{"formula": "Cl₃Cr₂O₃", "sg": "Cc", "xc": "r2SCAN+rVV10", "volume [Å³ per atom]": 19}
{"formula": "Li₂SbV", "sg": "I4/mmm", "xc": "DFT-PBE", "density [g/cm³]": 4.53, "energy above competing phases [meV/atom]": 480, "cohesive energy [eV/atom]": 2.84, "states at Fermi level [per eV per atom]": 0.34}
{"formula": "NaVAs", "sg": "P4/nmm", "xc": "DFT (r2SCAN)", "density [g/cm³]": 4.27, "energy above competing phases [meV/atom]": 9, "cohesive energy [eV/atom]": 3.45, "states at Fermi level [per eV per atom]": 0.02}
{"formula": "As₃RbSn₃", "sg": "Cmc2₁", "xc": "DFT (r2SCAN)", "volume [Å³ per atom]": 32}
{"formula": "V2O(PO4)2F2", "sg": "I4mm", "xc": "r2SCAN+U", "density [g/cm³]": 2.69, "energy above competing phases [meV/atom]": 25}
{"formula": "Cl₆KTa", "sg": "C2/c", "xc": "r2SCAN+rVV10", "magnetic moment [μB per atom]": 0.0}
{"formula": "Cl₅HMo₂O", "sg": "Pm", "xc": "HSE06+D3", "theoretical band gap [eV]": 3.0}
{"formula": "AuCsO", "sg": "Cmcm", "xc": "derived from G0W0@HSE06", "widening of HSE06's gap by G0W0 [eV]": 0.93}